Calculations on WP2O7 in P21 with r2SCAN+U yield an electrons per atom (filled shells, W 5d) of 3.5, a band centre from the valence band top (filled shells, W 5d) of -4.02 eV, an electrons per atom (filled shells, P 3p) of 1.1, a band centre from the valence band top (filled shells, P 3p) of -7.26 eV, an electrons per atom (filled shells, O 2p) of 5.0 and a band centre from the valence band top (filled shells, O 2p) of -4.88 eV.